Calculated properties

- Ni2CoInBi (space group P3m1): SevenNet-0 (machine-learned potential) (remark: doubtful: it relaxed to a cell whose proportions differ from the given one's by over 8%) heat of formation 0.10 eV per atom
- Ag$_{3}$CuAu$_{2}$Sn$_{2}$ (space group Pm): vdW-DF-cx (remark: doubtful: it includes the strain energy of another functional's geometry) heat of formation -0.04 eV per atom
- HfSiC$_{2}$ (space group Cm): SevenNet-0 (machine-learned potential) heat of formation -0.20 eV per atom
- Sn2GeSi (space group P-4m2): PBEsol heat of formation 0.09 eV per atom
- TaFe$_{6}$Si$_{6}$ (space group P6/mmm): PBEsol (remark: not the ground state; doubtful: it includes the strain energy of another functional's geometry) heat of formation -0.51 eV per atom
- MgCaO$_{2}$ (space group P3m1): PBEsol heat of formation -2.71 eV per atom
- HgCdS$_{2}$ (space group P3m1): PBEsol heat of formation -0.39 eV per atom
- zinc-blende indium(III) antimonide (space group F$\bar{4}$3m): WC heat of formation -0.08 eV per atom; vs observed: formation enthalpy = -30.5 kJ/mol (cubic, 298 K)
- GdZnPO (space group R$\bar{3}$m): PBEsol heat of formation -1.92 eV per atom
- WTe$_{2}$ (tungsten telluride) (space group Pnma): WC (remark: doubtful: it includes the strain energy of another functional's geometry) heat of formation -0.09 eV per atom; vs observed: WTe2 (Pmn21): formation enthalpy = -38 kJ/mol (single crystal, 298.15 K, fluorine combustion calorimetry)
- BaAl$_{2}$SnO$_{6}$ (space group P4/mmm): PBEsol (remark: doubtful: it includes the strain energy of another functional's geometry) heat of formation -2.28 eV per atom
- Cs$_{4}$BiTaCl$_{12}$ (space group R$\bar{3}$m): r2SCAN (remark: doubtful: it includes the strain energy of another functional's geometry) heat of formation -1.87 eV per atom
- In$_{2}$GaAlP$_{4}$ (space group R3m): PET-OMat-S (machine-learned potential) heat of formation -0.35 eV per atom
- CuMg$_{4}$As$_{3}$ (space group P$\bar{6}$m2): MACE-MPA-0 (machine-learned potential) heat of formation -0.25 eV per atom
- Sr$_{2}$Mn$_{2}$ZnAs$_{3}$ (space group I4mm): SevenNet-0 (machine-learned potential) (remark: not the ground state) heat of formation -0.41 eV per atom
- NbWCO (space group P3m1): r2SCAN (remark: doubtful: it includes the strain energy of another functional's geometry) heat of formation -0.64 eV per atom